crystal, symmetry, method, result
CsMgH3, Pmmn, r2SCAN meta-GGA, mean Bader charge on cesium atoms 0.78 e; mean Bader charge on magnesium atoms 1.65 e; mean Bader charge on hydrogen atoms -0.81 e
MgMnAs2O7, P21/c, r2SCAN+U, mean Bader charge on magnesium atoms 1.78 e; mean Bader charge on manganese atoms 1.60 e; mean Bader charge on arsenic atoms 2.88 e; mean Bader charge on oxygen atoms -1.31 e
CsNa2CuCl4, Cmcm, r2SCAN+rVV10, mean Bader charge on cesium atoms 0.85 e; mean Bader charge on sodium atoms 0.88 e; mean Bader charge on copper atoms 0.61 e; mean Bader charge on chlorine atoms -0.81 e
Hf3NiRu2, P4/mmm, r2SCAN meta-GGA, mean Bader charge on hafnium atoms 1.52 e; mean Bader charge on nickel atoms -1.31 e; mean Bader charge on ruthenium atoms -1.62 e
Ta2Te3, P21/m, r2SCAN+rVV10, mean Bader charge on tantalum atoms 1.04 e; mean Bader charge on tellurium atoms -0.69 e
Mn3Pa2O8, C2/m, r2SCAN+U, mean Bader charge on manganese atoms 1.55 e; mean Bader charge on protactinium atoms 2.94 e; mean Bader charge on oxygen atoms -1.32 e
Na5CuO2S, P4/mmm, r2SCAN meta-GGA, mean Bader charge on sodium atoms 0.84 e; mean Bader charge on copper atoms 0.29 e; mean Bader charge on oxygen atoms -1.42 e; mean Bader charge on sulfur atoms -1.66 e
NaYbP2S6, P-1, r2SCAN meta-GGA, mean Bader charge on sodium atoms 0.89 e; mean Bader charge on ytterbium atoms 1.87 e; mean Bader charge on phosphorus atoms 1.39 e; mean Bader charge on sulfur atoms -0.92 e
Sc4GaBiN, Cmcm, r2SCAN meta-GGA, mean Bader charge on scandium atoms 1.50 e; mean Bader charge on gallium atoms -2.12 e; mean Bader charge on bismuth atoms -1.85 e; mean Bader charge on nitrogen atoms -2.02 e
CsNiPS4, I4/mcm, r2SCAN+rVV10, mean Bader charge on cesium atoms 0.84 e; mean Bader charge on nickel atoms 0.59 e; mean Bader charge on phosphorus atoms 1.56 e; mean Bader charge on sulfur atoms -0.75 e
TiS2I2, C2/m, r2SCAN+rVV10, mean Bader charge on titanium atoms 1.70 e; mean Bader charge on sulfur atoms -0.40 e; mean Bader charge on iodine atoms -0.45 e
ammineite (Cu(NH3)2Cl2), -, r2SCAN+U+rVV10, mean Bader charge on copper atoms 1.07 e; mean Bader charge on nitrogen atoms -1.15 e; mean Bader charge on hydrogen atoms 0.43 e; mean Bader charge on chlorine atoms -0.68 e